DFT results

1. gaseous Ir(SiH3)⁺, doublet, rearranged, cation of: (silyl)iridium: ωB97X-D3(BJ) Ir-Si internuclear distance 2.161 Å